triclinic C6 Ca3 Fe1 Mg2 O18 (P$\bar{1}$, No. 2) | r²SCAN+U | bulk modulus: 99 GPa
hexagonal C1 Sn2 V6 (P$\bar{6}$2m, No. 189) | DFT-r2SCAN | states at the Fermi level: 0.44 per eV per atom
tetragonal Br2 Cd1 Cl2 Rb2 (I4/mmm, No. 139) | r²SCAN+rVV10 | hole mass (in the ab plane): 2.6 m_e | hole mass (along c): 5.5 m_e
Sc3PtAl3Si2 (P-62m) | DFT-r2SCAN | field gradient Vzz (Sc): 0.65 ×10²¹ V/m² | field gradient's asymmetry (Sc): 0.01 | quadrupole coupling size (Sc): 3.43 MHz | highest NQR line (Sc): 0.735 MHz | field gradient Vzz (Al): -1.50 ×10²¹ V/m² | field gradient's asymmetry (Al): 0.59
monoclinic Cu4 La3 Pd2 (C2/m, No. 12) | DFT-r2SCAN | nearest neighbours (Cu–Cu): 2.41 Å | nearest neighbours (Pd–Cu): 2.56 Å | nearest neighbours (La–Pd): 3.13 Å | nearest neighbours (La–Cu): 3.14 Å
tetragonal Am4 Np1 O10 (I4/mmm, No. 139) | DFT-r2SCAN | interband ε2 (3 eV): 0.96 | interband ε2 (5 eV): 4.1
Ca2Au2ZnIn3 (Cm) | DFT-r2SCAN | formation energy: -0.60 eV per atom
tetragonal Al4 In3 Mg1 Sr2 (P$\bar{4}$m2, No. 115) | DFT-r2SCAN | states at the Fermi level per eV per atom of its element (Sr 4d): 0.21 | states at the Fermi level per eV per atom of its element (In 5s): 0.021 | states at the Fermi level per eV per atom of its element (In 5p): 0.14 | states at the Fermi level per eV per atom of its element (Al 3p): 0.21
Sc5Ag (P4/mmm) | DFT-r2SCAN | resistivity times mean free path along worst axis: 42.0 ×10⁻¹⁶ Ω m² | spin polarisation of current: -4 %
monoclinic ordered Rb$_{0.5}$Li$_{0.5}$F (C2/c, No. 15) | DFT-r2SCAN | distance to the next valence band: 0.00 eV
Na2MgCdF6 (P21/c) | DFT-r2SCAN | volume: 12.4 Å³ per atom
monoclinic Ca2 Co1 F8 Sr1 (P2/m, No. 10) | DFT-HSE06 | theoretical band gap: 5.86 eV
orthorhombic In1 Pd2 Sc6 (Immm, No. 71) | DFT-r2SCAN | electrons per atom (filled shells, In 5p): 3.0 | band centre from the Fermi level (filled shells, In 5p): -2.04 eV
rhombohedral Fe3 Ni2 O24 P6 V1 (R3, No. 146) | r²SCAN+U | net magnetic moment: 0.03 μB per atom
hexagonal B2 Rh3 Yb1 (P6/mmm, No. 191) | DFT-r2SCAN | states at the Fermi level per eV per atom of its element (Yb 5d): 0.11 | states at the Fermi level per eV per atom of its element (Yb 4f): 2.93 | states at the Fermi level per eV per atom of its element (Rh 4d): 0.21 | states at the Fermi level per eV per atom of its element (B 2p): 0.066
tetragonal Fe1 Si3 Y1 (I4mm, No. 107) | DFT-r2SCAN | elastic constant (C11): 214 GPa | elastic constant (C12): 77.2 GPa | elastic constant (C13): 85.5 GPa | elastic constant (C33): 233 GPa | elastic constant (C44): 71.7 GPa | elastic constant (C66): 81.8 GPa
Ga3Sn (Cmcm) | DFT-r2SCAN | colour CIELAB (L*): 94 | colour CIELAB (a*): 1 | colour CIELAB (b*): -2 | colour CIELAB (C*): 2
TeSe2 (P1) | r²SCAN+rVV10 | formation energy: 0.01 eV per atom
monoclinic As1 Hg1 S2 (C2, No. 5) | DFT-r2SCAN | r2SCAN gap without the coupling: 1.29 eV
AcBiAs2 (Pm) | r²SCAN+rVV10 | hole mass (along b): 0.14 m_e | hole mass (normal to the bc plane): 0.26 m_e | hole mass (along c): 1.4 m_e
HfZrPdCu (Amm2) | DFT-r2SCAN | elastic constant (C11): 211 GPa | elastic constant (C12): 123 GPa | elastic constant (C13): 116 GPa | elastic constant (C22): 170 GPa | elastic constant (C23): 108 GPa | elastic constant (C33): 221 GPa
MnCoIr2 (I-4m2) | DFT-r2SCAN | resistivity times mean free path along worst axis: 17.8 ×10⁻¹⁶ Ω m²
tetragonal ordered TiIn$_{0.2}$Al$_{0.8}$ (P4/mmm, No. 123) | DFT-r2SCAN | plasma frequency: 4.18 eV | rms Fermi velocity: 3.74 ×10⁵ m/s | resistivity times mean free path: 11.2 ×10⁻¹⁶ Ω m² | lowest plasma frequency: 2.36 eV | highest plasma frequency: 4.84 eV | resistivity times mean free path along best axis: 8.32 ×10⁻¹⁶ Ω m²
monoclinic Ge3 Ni1 Sc2 (Cm, No. 8) | DFT-r2SCAN | colour CIELAB (L*): 79 | colour CIELAB (a*): -1 | colour CIELAB (b*): 2 | colour CIELAB (C*): 2
cubic Fe4 Ga1 Zr1 (F$\bar{4}$3m, No. 216) | DFT-r2SCAN | log moment slope with log volume: 1.69 | hydrostatic bulk modulus: 106 GPa
rhombohedral F6 Na2 Pu1 Tl1 (R3, No. 146) | DFT-r2SCAN | volume: 16.5 Å³ per atom
ScCoC (C2/m) | DFT-r2SCAN | absorption of a small sphere in water (400 to 700 nm): 16 μm²/μm³ | absorption of a small sphere in water (700 to 1350 nm): 4.6 μm²/μm³
melilite-type K$_2$CoV$_2$O$_7$ | r²SCAN+U shifted to the HSE06 gap | refractive index at long wavelengths: 1.85 | electronic permittivity: 3.41 | refractive index at 589 nm: 1.91 | birefringence at long wavelengths: 0.014 | birefringence at 589 nm: 0.038 | Abbe number: 18
monoclinic Ba2 Pt1 Si1 (P2$_1$/m, No. 11) | DFT-r2SCAN | resistivity times mean free path along worst axis: 124 ×10⁻¹⁶ Ω m²
monoclinic Ac1 Co1 O4 Rb1 (P2$_1$/m, No. 11) | r²SCAN+U | formation energy: -2.10 eV per atom
monoclinic C$_{13}$H$_{10}$NO$_2$P (C2, No. 5) | r²SCAN+rVV10 | nearest neighbours (H–N): 1.03 Å | nearest neighbours (C–H): 1.08 Å | nearest neighbours (C–O): 1.22 Å | nearest neighbours (C–C): 1.38 Å | nearest neighbours (P–O): 1.49 Å
hexagonal In3 Ru1 Si2 Y3 (P$\bar{6}$2m, No. 189) | DFT-r2SCAN | field gradient Vzz (In): -17.5 ×10²¹ V/m² | field gradient's asymmetry (In): 0.32 | quadrupole coupling size (In): 327 MHz | highest NQR line (In): 54.0 MHz | field gradient Vzz (Si): -2.90 ×10²¹ V/m² | field gradient's asymmetry (Si): 0.00